Relaxed structures from a DFT study of Mg on Al's site at the As core of the 30° Shockley partial in AlAs (F-43m)

They can include metastable forms and reference structures, such as a clean host or a free molecule. Learned potentials proposed many of the starting structures, and made any amorphous part.

The defect in the dipole's cell (Al287As288Mg, charge +1), relaxed in r2SCAN:
576
Lattice="21.4726 -19.6914 0.9582 20.3661 19.6914 -0.876 0 0 16.0645" pbc="T T T"
As 12.511 9.416 -0.381
Al 14.847 10.224 -0.263
Al 28.766 10.24 -0.307
As 17.209 6.132 -0.212
As 24.181 6.133 -0.169
Al 19.53 6.945 -0.173
Al 26.485 6.957 -0.22
As 19.51 9.405 -0.19
As 26.462 9.407 -0.228
Al 21.828 10.221 -0.18
As 14.875 12.695 -0.242
Al 17.21 13.505 -0.163
Al 24.146 13.498 -0.173
As 21.939 2.854 -0.089
Al 24.24 3.68 -0.108
As 21.832 12.679 -0.147
As 17.273 15.97 -0.08
As 24.167 15.954 -0.095
Al 19.61 16.804 -0.05
Al 22.065 0.399 0.037
Al 15.208 0.383 0.053
Al 26.905 -2.872 0.238
As 13.008 -0.529 0.181
Al 13.037 -2.936 0.317
As 29.339 -6.956 0.385
As 31.687 -3.607 0.385
Al 10.744 -6.3 0.477
Al 31.667 -6.105 0.478
As 10.785 -3.899 0.498
As 8.401 -7.017 0.6
Al 6.103 -2.901 0.72
Al 34.046 -2.858 0.804
As 6.109 -0.433 0.892
Al 3.887 0.445 0.973
As 41.261 -0.422 1.05
Al 38.968 0.416 1.101
As 34.247 -0.394 1.168
As 4.23 2.887 1.204
Al 6.601 3.678 1.264
As 6.652 6.143 1.37
Al 34.575 3.78 1.464
As 34.592 6.216 1.507
Al 8.998 6.934 1.546
As 11.428 2.793 1.625
Al 11.344 10.251 1.605
As 32.258 3.044 1.666
As 13.699 6.125 1.696
Al 29.947 7.016 1.663
As 29.94 9.453 1.682
As 9.572 -0.632 1.829
Al 13.747 3.656 1.758
Al 27.698 3.702 1.845
As 20.703 6.131 1.843
As 27.658 6.153 1.781
Al 16.027 6.943 1.78
Al 23.015 6.949 1.838
As 16.017 9.409 1.757
As 22.989 9.404 1.825
Al 18.344 10.222 1.815
Al 25.302 10.221 1.789
As 18.361 12.686 1.847
As 25.296 12.672 1.819
As 18.451 2.858 1.883
As 25.411 2.86 1.905
Al 20.763 3.675 1.905
Al 20.686 13.505 1.869
Al 23.057 16.802 1.937
As 23.26 -0.423 2.049
As 30.123 -0.424 2.027
Al 11.789 0.367 2.045
Al 25.554 0.407 2.027
As 20.735 15.967 1.953
As 16.33 -0.419 2.106
Al 18.62 0.405 2.062
Al 32.265 0.675 2.108
As 18.76 -16.816 2.191
Al 21.082 -15.984 2.158
As 21.146 -13.526 2.24
Al 23.473 -12.708 2.249
As 21.083 -3.692 2.182
Al 16.442 -2.873 2.216
Al 23.395 -2.878 2.189
Al 16.542 -12.678 2.301
As 16.537 -10.23 2.329
As 23.494 -10.247 2.28
Al 18.852 -9.416 2.283
Al 25.822 -9.436 2.323
As 18.827 -6.963 2.267
As 25.814 -6.971 2.298
Al 21.142 -6.148 2.25
As 14.158 -3.74 2.333
As 28.103 -3.688 2.283
Al 30.429 -2.865 2.336
Al 14.192 -6.181 2.363
Al 28.14 -6.156 2.369
Al 9.566 -3.027 2.426
As 30.491 -10.276 2.467
Al 11.896 -9.446 2.468
As 11.884 -7.008 2.505
As 32.838 -6.954 2.514
Al 7.239 -6.209 2.621
Al 35.182 -6.175 2.716
As 7.251 -3.764 2.679
As 35.24 -3.705 2.796
Al 7.484 0.402 2.767
Al 37.598 -2.896 2.894
As 2.815 -0.425 2.985
Al 0.533 0.421 3.027
As 37.817 -0.436 3.094
Al 35.547 0.411 3.156
As 7.811 2.819 3.264
As 35.682 2.874 3.427
Al 33.438 7.011 3.538
Al 10.191 3.573 3.572
As 10.178 6.065 3.576
As 12.51 9.408 3.635
Al 31.104 3.848 3.685
As 31.106 6.267 3.668
Al 12.507 6.925 3.682
Al 28.779 10.247 3.707
As 14.937 2.847 3.814
As 28.867 2.879 3.847
As 17.206 6.128 3.805
As 24.189 6.137 3.845
Al 19.529 6.945 3.843
Al 26.493 6.968 3.794
As 19.511 9.406 3.825
As 26.47 9.418 3.787
Al 14.844 10.222 3.755
Al 21.831 10.225 3.835
As 14.867 12.694 3.779
Al 24.162 13.51 3.842
As 21.946 2.857 3.923
Al 17.265 3.666 3.873
Al 24.245 3.683 3.906
As 21.844 12.687 3.867
Al 17.203 13.502 3.857
As 17.257 15.966 3.946
As 24.214 15.973 3.916
Al 28.959 0.418 4.025
Al 19.592 16.799 3.972
As 19.815 -0.421 4.062
As 26.688 -0.427 4.069
Al 15.084 0.396 4.067
Al 22.105 0.404 4.05
As 22.217 -16.811 4.163
Al 17.626 -15.979 4.217
Al 24.553 -15.983 4.175
As 17.619 -3.7 4.217
As 24.578 -3.699 4.219
Al 19.92 -2.876 4.185
As 12.748 -0.438 4.191
As 17.676 -13.522 4.293
As 24.625 -13.523 4.262
Al 19.995 -12.7 4.256
Al 26.962 -12.715 4.325
As 20.006 -10.242 4.287
As 26.993 -10.247 4.345
Al 22.327 -9.427 4.284
As 22.31 -6.968 4.266
Al 17.67 -6.152 4.28
Al 24.632 -6.158 4.292
Al 12.965 -2.888 4.307
Al 26.894 -2.878 4.258
As 13.073 -10.249 4.445
Al 15.385 -9.431 4.355
Al 29.328 -9.434 4.45
As 15.366 -6.988 4.352
As 29.339 -6.953 4.401
As 31.699 -3.612 4.399
Al 10.696 -6.151 4.5
Al 31.67 -6.111 4.493
As 10.653 -3.671 4.524
As 8.398 -6.997 4.616
Al 6.175 -2.902 4.73
Al 34.069 -2.884 4.8
As 6.413 -0.436 4.841
Al 4.082 0.412 4.95
As 41.203 -0.427 5.091
Al 38.921 0.42 5.146
Al 32.233 0.676 5.089
As 34.374 -0.436 5.156
As 4.262 2.87 5.209
Al 6.617 3.671 5.268
As 6.661 6.138 5.373
Al 34.588 3.776 5.457
As 34.596 6.212 5.526
As 32.28 3.023 5.65
Al 9.006 6.923 5.55
Al 11.345 10.251 5.62
As 11.391 2.784 5.682
As 13.691 6.113 5.719
Al 29.945 7.024 5.698
As 29.94 9.46 5.705
Al 13.737 3.642 5.794
Al 27.694 3.707 5.843
As 27.656 6.158 5.797
Al 16.025 6.936 5.799
As 16.016 9.403 5.772
As 22.99 9.405 5.84
Al 18.345 10.219 5.83
Al 25.302 10.22 5.805
As 25.295 12.672 5.839
As 18.461 2.859 5.899
As 25.409 2.861 5.922
Al 20.772 3.676 5.92
As 20.706 6.133 5.857
Al 23.018 6.95 5.852
As 18.366 12.683 5.86
Al 20.69 13.506 5.882
Al 23.068 16.808 5.939
As 16.337 -0.425 6.045
As 30.24 -0.384 6.017
Al 18.628 0.405 6.036
As 20.745 15.967 5.959
As 23.255 -0.425 6.082
Al 25.543 0.408 6.067
As 18.748 -16.814 6.214
Al 21.072 -15.981 6.18
As 21.087 -3.695 6.207
Al 16.445 -2.879 6.21
Al 23.397 -2.879 6.21
As 21.141 -13.522 6.259
Al 16.545 -12.683 6.318
Al 23.466 -12.699 6.268
As 23.492 -10.239 6.296
Al 18.854 -9.419 6.303
Al 25.821 -9.429 6.341
As 18.83 -6.966 6.291
As 25.818 -6.963 6.314
Al 21.144 -6.151 6.271
As 14.15 -3.721 6.291
As 28.117 -3.673 6.295
Al 30.445 -2.836 6.339
Al 11.662 0.383 6.256
As 16.541 -10.237 6.354
Al 14.194 -6.172 6.354
Al 28.145 -6.143 6.384
As 30.495 -10.284 6.475
Al 11.898 -9.448 6.454
As 11.889 -7.009 6.455
As 32.836 -6.954 6.532
Al 7.239 -6.215 6.648
Al 35.178 -6.168 6.738
As 7.235 -3.771 6.732
Al 9.544 -3.012 6.65
As 35.225 -3.693 6.83
Al 37.582 -2.886 6.919
As 2.862 -0.417 6.928
Al 0.57 0.42 6.997
Al 7.368 0.436 6.973
As 37.741 -0.42 7.139
Al 35.46 0.465 7.227
As 9.544 -0.605 7.26
As 7.78 2.859 7.299
As 35.664 2.907 7.454
Al 10.175 3.602 7.623
As 10.171 6.087 7.595
Al 33.433 7.021 7.553
As 12.512 9.414 7.65
Al 31.105 3.771 7.684
As 31.12 6.212 7.678
Al 12.506 6.933 7.702
Al 28.769 10.244 7.725
As 14.966 2.855 7.832
As 17.215 6.14 7.822
Al 26.488 6.961 7.812
As 19.513 9.409 7.842
As 26.465 9.411 7.804
Al 14.848 10.223 7.769
As 14.875 12.694 7.79
As 21.943 2.856 7.943
As 28.85 2.895 7.858
Al 17.282 3.682 7.889
Al 24.244 3.683 7.924
As 24.183 6.136 7.863
Al 19.537 6.95 7.859
Al 21.832 10.225 7.852
As 21.836 12.683 7.885
Al 17.21 13.504 7.869
Al 24.152 13.502 7.86
As 24.175 15.959 7.935
Al 29.032 0.459 7.995
As 17.273 15.969 7.952
Al 19.611 16.804 7.983
As 13.002 -0.464 8.124
As 19.777 -0.418 8.074
As 26.75 -0.415 8.074
Al 15.247 0.41 8.06
Al 22.075 0.401 8.068
As 22.228 -16.812 8.17
Al 17.622 -15.977 8.24
Al 24.564 -15.986 8.179
As 17.6 -3.694 8.231
As 24.588 -3.692 8.236
Al 19.906 -2.872 8.199
As 17.676 -13.521 8.314
As 24.629 -13.525 8.268
Al 19.995 -12.699 8.277
Al 26.967 -12.722 8.334
As 20.01 -10.242 8.307
Al 22.33 -9.425 8.304
As 22.316 -6.966 8.285
Al 24.637 -6.153 8.309
Al 17.658 -6.148 8.295
Al 13.027 -2.923 8.317
Al 26.906 -2.871 8.271
As 26.995 -10.251 8.357
Al 15.373 -9.423 8.367
As 15.348 -6.974 8.361
As 29.337 -6.951 8.413
As 31.686 -3.606 8.417
As 13.053 -10.224 8.463
Al 29.327 -9.432 8.456
Al 10.751 -6.298 8.509
Al 31.666 -6.104 8.508
As 10.785 -3.89 8.523
As 8.406 -7.01 8.633
Al 6.111 -2.898 8.754
Al 34.045 -2.858 8.836
As 6.156 -0.427 8.902
Al 3.917 0.443 8.995
As 41.262 -0.422 9.086
Al 38.968 0.417 9.135
As 34.246 -0.394 9.201
As 4.236 2.888 9.233
Al 6.602 3.684 9.303
As 6.653 6.15 9.397
Al 34.575 3.781 9.497
As 34.593 6.216 9.541
Al 8.995 6.952 9.562
Al 11.346 10.257 9.634
As 11.438 2.818 9.676
As 32.258 3.045 9.699
As 13.706 6.138 9.732
Al 29.948 7.02 9.696
As 29.942 9.458 9.714
As 9.616 -0.604 9.793
Al 13.761 3.673 9.806
As 27.659 6.155 9.813
Al 16.035 6.951 9.816
As 16.021 9.416 9.79
Al 18.348 10.227 9.847
Al 25.306 10.227 9.821
As 18.46 2.862 9.921
As 25.412 2.861 9.938
Al 20.77 3.679 9.939
Al 27.698 3.704 9.878
As 20.707 6.135 9.875
Al 23.019 6.953 9.871
As 22.993 9.409 9.857
As 18.365 12.69 9.879
As 25.303 12.68 9.851
Al 20.69 13.509 9.902
As 20.741 15.97 9.984
Al 23.064 16.805 9.969
As 16.339 -0.416 10.112
As 23.259 -0.422 10.084
As 30.123 -0.424 10.06
Al 11.829 0.395 10.066
Al 18.627 0.409 10.079
Al 25.554 0.408 10.061
Al 32.264 0.675 10.141
As 18.76 -16.816 10.225
Al 21.083 -15.984 10.192
As 21.084 -3.691 10.217
Al 16.443 -2.871 10.239
Al 23.396 -2.877 10.223
As 21.146 -13.526 10.274
Al 16.542 -12.677 10.335
Al 23.473 -12.708 10.284
As 23.494 -10.246 10.313
Al 18.853 -9.415 10.317
As 18.828 -6.962 10.302
As 25.815 -6.97 10.331
Al 21.142 -6.147 10.284
As 14.153 -3.723 10.336
As 28.103 -3.688 10.316
As 16.538 -10.23 10.364
Al 25.823 -9.435 10.357
Al 14.191 -6.169 10.38
Al 28.141 -6.155 10.401
Al 30.429 -2.865 10.369
As 30.49 -10.262 10.486
Al 11.895 -9.435 10.502
As 11.882 -6.992 10.543
As 32.839 -6.949 10.544
Al 9.578 -3 10.455
Al 7.246 -6.199 10.654
Al 35.184 -6.173 10.748
As 7.263 -3.751 10.711
As 35.241 -3.703 10.828
Al 7.519 0.422 10.785
Al 37.599 -2.895 10.926
As 2.837 -0.422 11.008
As 37.816 -0.436 11.127
Al 0.549 0.42 11.054
Al 35.546 0.411 11.188
As 7.825 2.839 11.291
As 35.682 2.875 11.46
Al 10.199 3.645 11.613
As 10.171 6.121 11.586
Al 33.437 7.015 11.57
Al 31.104 3.85 11.718
As 31.106 6.269 11.701
Al 12.51 6.944 11.716
As 12.514 9.424 11.665
Al 28.781 10.255 11.739
As 17.212 6.136 11.839
Al 26.494 6.97 11.826
As 26.473 9.422 11.819
Al 14.848 10.231 11.787
As 14.87 12.701 11.81
As 14.943 2.856 11.851
As 28.867 2.879 11.879
Al 17.264 3.674 11.908
Al 24.245 3.684 11.94
As 24.19 6.139 11.878
Al 19.533 6.949 11.875
As 19.515 9.41 11.858
Al 21.834 10.229 11.867
As 21.847 12.69 11.899
Al 17.206 13.506 11.889
Al 24.165 13.513 11.875
As 24.22 15.976 11.948
As 21.946 2.858 11.959
As 17.26 15.97 11.978
Al 19.596 16.801 12.003
As 12.81 -0.43 12.14
As 19.802 -0.418 12.094
As 26.687 -0.427 12.103
Al 15.093 0.396 12.072
Al 22.095 0.404 12.083
Al 28.958 0.418 12.058
As 22.221 -16.811 12.194
Al 17.627 -15.978 12.25
Al 24.558 -15.985 12.207
As 17.61 -3.694 12.248
Al 19.913 -2.872 12.216
As 17.676 -13.521 12.327
As 24.629 -13.525 12.294
Al 19.996 -12.699 12.29
As 20.006 -10.241 12.322
Al 22.328 -9.426 12.318
As 22.31 -6.967 12.3
Al 24.632 -6.158 12.326
Al 17.665 -6.146 12.311
As 24.577 -3.698 12.253
Al 12.973 -2.851 12.315
Al 26.894 -2.879 12.292
Al 26.967 -12.715 12.359
As 26.995 -10.246 12.377
Al 15.382 -9.42 12.384
As 15.359 -6.974 12.377
As 29.34 -6.952 12.433
As 31.7 -3.611 12.431
As 13.072 -10.243 12.476
Al 29.329 -9.433 12.48
Al 10.693 -6.113 12.536
Al 31.671 -6.109 12.525
As 8.402 -6.988 12.649
As 10.65 -3.625 12.57
Al 6.182 -2.896 12.765
Al 34.07 -2.883 12.832
As 6.441 -0.432 12.865
Al 4.102 0.411 12.979
As 41.209 -0.425 13.116
Al 32.233 0.676 13.122
As 34.374 -0.435 13.188
Al 38.925 0.42 13.175
As 4.266 2.869 13.24
Al 6.622 3.666 13.304
As 6.666 6.136 13.405
Al 34.588 3.777 13.488
As 34.596 6.213 13.556
Al 9.008 6.934 13.584
As 11.366 2.886 13.652
As 32.28 3.024 13.682
As 13.703 6.137 13.748
Al 29.945 7.025 13.73
As 29.94 9.462 13.736
Al 11.346 10.256 13.653
Al 13.698 3.665 13.808
As 27.656 6.158 13.83
Al 16.029 6.949 13.831
As 16.022 9.414 13.805
Al 25.299 10.216 13.837
As 18.456 2.858 13.933
Al 27.693 3.707 13.875
As 20.704 6.131 13.89
Al 23.016 6.947 13.884
As 22.987 9.402 13.872
Al 18.349 10.225 13.863
As 18.368 12.687 13.893
As 25.289 12.666 13.872
Al 20.692 13.508 13.914
As 30.24 -0.384 14.049
As 25.408 2.861 13.955
Al 20.766 3.674 13.954
As 20.746 15.969 13.991
Al 23.069 16.809 13.971
As 16.317 -0.419 14.084
As 23.247 -0.424 14.115
Al 18.608 0.403 14.073
Al 25.537 0.408 14.099
As 18.75 -16.814 14.245
Al 21.075 -15.981 14.211
As 21.08 -3.692 14.239
Al 16.429 -2.87 14.242
Al 23.392 -2.879 14.243
As 21.143 -13.523 14.29
Al 16.544 -12.677 14.35
Al 23.47 -12.701 14.3
As 23.495 -10.24 14.328
Al 18.852 -9.414 14.335
As 18.825 -6.961 14.323
As 25.82 -6.964 14.347
Al 21.14 -6.148 14.303
As 14.135 -3.709 14.318
As 28.118 -3.676 14.328
Mg 11.64 0.406 14.283
As 16.538 -10.229 14.384
Al 25.824 -9.43 14.375
Al 14.188 -6.155 14.382
Al 28.147 -6.146 14.418
Al 30.445 -2.837 14.371
As 30.495 -10.275 14.509
Al 11.895 -9.439 14.483
As 11.884 -6.999 14.483
As 32.837 -6.949 14.565
Al 7.231 -6.22 14.68
Al 9.52 -2.98 14.72
Al 35.179 -6.166 14.771
As 7.225 -3.784 14.765
As 35.226 -3.691 14.862
Al 37.583 -2.885 14.95
As 2.865 -0.416 14.953
Al 0.573 0.42 15.025
Al 7.35 0.409 15.041
As 37.743 -0.418 15.168
Al 35.462 0.466 15.258
As 7.772 2.845 15.333
As 9.488 -0.615 15.403
As 35.665 2.908 15.485
Al 10.17 3.611 15.61
As 10.163 6.097 15.636
Al 33.433 7.021 15.583
Al 31.105 3.771 15.716
As 31.12 6.212 15.71
Al 12.502 6.934 15.729
As 14.941 2.838 15.847
As 28.85 2.894 15.889
Al 17.256 3.67 15.916
Al 29.032 0.458 16.026
As 19.764 -0.417 16.112
As 26.749 -0.416 16.104
As 22.229 -16.812 16.202
Al 24.566 -15.987 16.21
Al 19.898 -2.871 16.232
Al 17.622 -15.975 16.271
As 17.676 -13.52 16.344
As 24.632 -13.526 16.3
Al 19.995 -12.698 16.307
As 20.009 -10.241 16.337
Al 22.33 -9.425 16.335
As 22.315 -6.966 16.315
Al 24.637 -6.154 16.341
Al 17.652 -6.143 16.328
As 17.59 -3.689 16.263
As 24.587 -3.693 16.266
Al 26.972 -12.726 16.367
As 26.997 -10.254 16.391
Al 15.37 -9.416 16.399
As 15.341 -6.966 16.393
As 13.052 -10.224 16.49
Al 29.33 -9.438 16.496
